PBEsol at r2SCAN's lattice run on monoclinic gallia, C_O center, charge -2, at a 4-fold site of O, Cs symmetry finished: average distance between the defect C atom and 2 neighboring Ga atoms = 1.894 Å